First-principles data

| Crystal | Symmetry | Theory | Result |
|---|---|---|---|
| V3MoO6 | R3 | r2SCAN+U | one-dimensional rms displacement of V atoms at 298 K 0.063 Å; one-dimensional rms displacement of Mo atoms at 298 K 0.060 Å; one-dimensional rms displacement of O atoms at 298 K 0.074 Å |
| BaF3 | Pmmn | r2SCAN | one-dimensional rms displacement of Ba atoms at 298 K 0.101 Å; one-dimensional rms displacement of F atoms at 298 K 0.166 Å |
| AgCd2GaO4 | I-42m | r2SCAN | one-dimensional rms displacement of Ag atoms at 298 K 0.202 Å; one-dimensional rms displacement of Cd atoms at 298 K 0.126 Å; one-dimensional rms displacement of Ga atoms at 298 K 0.104 Å; one-dimensional rms displacement of O atoms at 298 K 0.123 Å |
| Bi2MgMnO6 | R3 | r2SCAN+U | one-dimensional rms displacement of Bi atoms at 298 K 0.079 Å; one-dimensional rms displacement of Mg atoms at 298 K 0.073 Å; one-dimensional rms displacement of Mn atoms at 298 K 0.059 Å; one-dimensional rms displacement of O atoms at 298 K 0.083 Å |
| EuGa2As2O7 | R32 | r2SCAN | one-dimensional rms displacement of Eu atoms at 298 K 0.102 Å; one-dimensional rms displacement of Ga atoms at 298 K 0.096 Å; one-dimensional rms displacement of As atoms at 298 K 0.099 Å; one-dimensional rms displacement of O atoms at 298 K 0.143 Å |
| szmikite (MnSO4·H2O) | - | r2SCAN+U | one-dimensional rms displacement of Mn atoms at 298 K 0.104 Å; one-dimensional rms displacement of H atoms at 298 K 0.180 Å; one-dimensional rms displacement of S atoms at 298 K 0.096 Å; one-dimensional rms displacement of O atoms at 298 K 0.127 Å |